Simulation summary

Formula & Case & Method & Remark & Result \\
\hline
6-layer stack of BN in Ab Ca Ab Ca Ab Bc stacking & site order: bottom to top, uppercase = anion & r2SCAN+rVV10 & not checked against measurements & atom-averaged electrostatic potential of layer 2 minus that of layer 1 (counting from the bottom) -90.2 mV; number of electrons transferred per unit area from layer 1 to layer 2 above it 2.99 ×10¹² cm⁻²; atom-averaged electrostatic potential of layer 3 minus that of layer 2 (counting from the bottom) 118.9 mV; number of electrons transferred per unit area from layer 2 to layer 3 above it -3.29 ×10¹² cm⁻²; atom-averaged electrostatic potential of layer 4 minus that of layer 3 (counting from the bottom) -117.4 mV; number of electrons transferred per unit area from layer 3 to layer 4 above it 3.31 ×10¹² cm⁻² \\
a 5-layer stack of InSe in AbbA BccB CaaC BccB CaaC stacking & sites lettered from the bottom, anions in capitals & rev-vdW-DF2 & not checked against measurements & atom-averaged electrostatic potential of layer 2 minus that of layer 1 (counting from the bottom) 13.0 mV; atom-averaged electrostatic potential of layer 3 minus that of layer 2 (counting from the bottom) -5.6 mV; atom-averaged electrostatic potential of layer 4 minus that of layer 3 (counting from the bottom) 10.9 mV; atom-averaged electrostatic potential of layer 5 minus that of layer 4 (counting from the bottom) -31.5 mV \\